According to ωB97X-D3(BJ), gaseous Zr(SiH3)4⁺ (doublet, rearranged, cation of: tetrakis(silyl)zirconium) has a shortest Zr-Si distance of 2.534 Å.